Calculated properties

rev-vdW-DF2//r²SCAN+rVV10 gives initially bare Au(100), after adsorbing 23.8 F per nm² (1.34 nm² cell) (remark: a rebuilt layer, which a real surface needn't reach; r2SCAN+rVV10 missed its lab check on level shifts) an electron work function of 7.72 eV and a Φ(modified) − Φ(unmodified) of 2.41 eV. DFT (r2SCAN) predicts that a free-standing 0.79 nm diameter [100] nanowire of RhSi (space group Pnma) (20 atoms per repeat, as Rh10Si10) (remark: this method missed its lab check on elements' work functions; partly reconstructed from the ideal cut; counted from a Fermi level inside its gap) has a Φ of 4.64 eV. rev-vdW-DF2 gives Br/D0_23-ZrAl₃(110) (Al-terminated), with Br as atoms (1.47 nm² cell) a Φ(θ = 5.4 nm⁻²) of 5.06 eV, a Bader net charge per adsorbed species (mean) at 5.4/nm² of -0.78 e, a Φ(θ = 6.8 nm⁻²) of 5.01 eV, a Bader net charge per adsorbed species (mean) at 6.8/nm² of -0.77 e, a Φ(θ = 8.2 nm⁻²) of 4.98 eV and a Bader net charge per adsorbed species (mean) at 8.2/nm² of -0.76 e. rev-vdW-DF2 gives AlCl/Rh(100) (1.16 nm² cell) (remark: lies above a mixture of thinner and denser layers in rev-vdW-DF2) a Φ(θ = 3.4 nm⁻²) of 6.43 eV, a Bader net charge per adsorbed species (mean) at 3.4/nm² of 1.16 e, a Φ(θ = 5.2 nm⁻²) of 6.66 eV, a Bader net charge per adsorbed species (mean) at 5.2/nm² of 1.17 e, a Φ(θ = 12.0 nm⁻²) of 5.59 eV and a Bader net charge per adsorbed species (mean) at 12.0/nm² of 1.22 e.